Computed values

According to optPBE-vdW, SnRuLa<sub>3</sub> (Pm-3m, #221) (at p = 2 GPa) has a density of states within about 0.2 eV of the Fermi energy of 0.582 states/eV per atom.
According to LDA, Co<sub>4</sub>MoHf<sub>5</sub> (P4/mmm, #123) has a density of states within about 0.2 eV of the Fermi energy of 1.017 states/eV per atom, a spin polarization near E<sub>F</sub> of -1.43 % and a maximum local spin moment of 0.451 μB.
At the r2SCAN+D3(BJ) level, WTi2S6 (P-6m2) shows a density of states within about 0.2 eV of the Fermi energy of 0.284 states/eV per atom.
At the rMS-RPBEl level, Ni<sub>8</sub>N (Fm-3m, #225) (uniaxial [001] strain of +0.5%) shows a density of states within about 0.2 eV of the Fermi energy of 1.134 states/eV per atom, a spin polarization near E<sub>F</sub> of -45.18 % and a maximum local spin moment of 0.772 μB.
According to GGA-PBEsol, Al<sub>3</sub>Pt<sub>2</sub>Ta (P4/mmm, #123) (in the TaCo<sub>2</sub>Al<sub>3</sub> lattice) has a density of states within about 0.2 eV of the Fermi energy of 0.385 states/eV per atom.
At the LDA level, BiSnCu (R-3m, #166) (remark: doubtful) shows a density of states within about 0.2 eV of the Fermi energy of 0.385 states/eV per atom.
According to MGGAC, TiZr<sub>2</sub>CN<sub>2</sub> (P3m1, #156) has a density of states within about 0.2 eV of the Fermi energy of 0.312 states/eV per atom.
According to rev-vdW-DF2, TiSe2 (P63mc) has a density of states within about 0.2 eV of the Fermi energy of 0.347 states/eV per atom, a Hill shear modulus of 20.14 GPa, a Hill-averaged Young's modulus of 50.95 GPa, a ΔE vs. 1T structure of 9.59 meV/atom and a Hill-averaged Poisson ratio of 0.265.
According to r²SCAN, Cu<sub>4</sub>LiS<sub>4</sub> (P-3m1, #164) has a density of states within about 0.2 eV of the Fermi energy of 0.240 states/eV per atom.
At the HSE level, MoAs2 (C2/m) (-1% biaxial strain in the (010) plane) shows a density of states within about 0.2 eV of the Fermi energy of 0.208 states/eV per atom.
According to GGA-PBEsol, Sn<sub>2</sub>Sc<sub>6</sub>C (P-3m1, #164) (in the Sc<sub>6</sub>Sn<sub>2</sub>O lattice) (remark: doubtful: the average over energy may be far from the value at the Fermi level itself, and can even change the other way) has a density of states within about 0.2 eV of the Fermi energy of 1.201 states/eV per atom.
At the GGA-PBEsol level, Al<sub>2</sub>NbZr<sub>3</sub>C<sub>2</sub> (P3m1, #156) (in the Zr<sub>3</sub>NbIn<sub>2</sub>C<sub>2</sub> lattice) shows a density of states within about 0.2 eV of the Fermi energy of 0.384 states/eV per atom, a Hill shear modulus of 85.76 GPa, a Hill-averaged Young's modulus of 203.0 GPa, a stiffness matrix element C11 of 229.2 GPa, a stiffness matrix element C12 of 40.69 GPa and a stiffness matrix element C13 of 58.74 GPa.
According to MS2, SnSe<sub>3</sub> (P4/nmm, #129) has a density of states within about 0.2 eV of the Fermi energy of 0.294 states/eV per atom.
At the HSE03+SOC level, W<sub>5</sub>Nb<sub>3</sub> (Im-3m, #229) shows a density of states within about 0.2 eV of the Fermi energy of 0.413 states/eV per atom.
Experiment gives unstrained PtCo (CuAuI type, P4/mmm) an ordered moment of 1.6 μB (for Co, atomically ordered). According to WC, PtCo (R-3m) (on the lattice of PtRu) has a density of states within about 0.2 eV of the Fermi energy of 1.169 states/eV per atom, a mean Fermi velocity ⟨v<sub>F</sub>⟩ of 3.699 10⁵ m/s, a spin polarization near E<sub>F</sub> of -66.18 % and a maximum local spin moment of 1.976 μB.
At the optB88-vdW level, SnSeTe (C2/m, #12) shows a density of states within about 0.2 eV of the Fermi energy of 0.536 states/eV per atom.